Simulation summary

Task: estimate the HSE06-D3//r²SCAN+rVV10 result for acetic acid adsorbed on fluorinated bixbyite In2O3(111), with 3.4 bridging F per nm² (coverage 0.56 per nm², intact) (remark: not checked against measurements).
Answer: adsorption energy (negative if bound) -1.52 eV

Q: What does ωB97M-V//ωB97X-D3(BJ) give for the gas-phase dissociation PtMe2(cod)⁻ → PtMe2⁻ + cod (cod: 1,5-cyclooctadiene) (remark: not checked against measurements; more diffuse functions might bind the anion more; the ion is at best metastable; a dipole-bound anion wouldn't show in this basis)?
A: The dissociation energy at 0 K is 1.40 eV.

Task: estimate the transition-state theory on HSE06-D3(BJ)//r²SCAN+rVV10 result for the reaction [C6H5S]* + Ru(tmm)(CO)3 → [C6H5S]Ru(tmm)(CO)2* + CO (Ru(tmm)(CO)3 = tricarbonyl(trimethylenemethane)ruthenium) at a full inhibitor layer of benzenethiol (bound by PhSH + NH2* → C6H5S* + NH3; 3.4 per nm²), less one molecule per cell, on a-Si₃N₄ slab terminated by NH₂ (4.3 nm⁻²) and NH (4.3 nm⁻²) (1.16 nm² cell, gas at 10 Pa) (remark: not checked against measurements; its edge-sharing tetrahedra may be unusually reactive; no saddle was found; one patch of a glass that a learned potential made; the products lie above the transition state; the slab has a lower form; with estimated vibrations).
Answer: log10 of the net rate per site in s⁻¹, ignoring competing reactions (150 °C) -18.9, log10 of the net rate per site in s⁻¹, ignoring competing reactions (250 °C) -15.1 and log10 of the net rate per site in s⁻¹, ignoring competing reactions (350 °C) -12.5

Q: What does PBEsol on rescaled r²SCAN geometries give for interstitial F in NiAl in Pm-3m (under 1 bar each of HF and H2, if no compound forms) (remark: not checked against measurements)?
A: The log10 of the solubility in F atoms per host atom (100 °C) is -44.2, the log10 of the solubility in F atoms per host atom (400 °C) is -26.2 and the log10 of the solubility in F atoms per host atom (800 °C) is -17.8.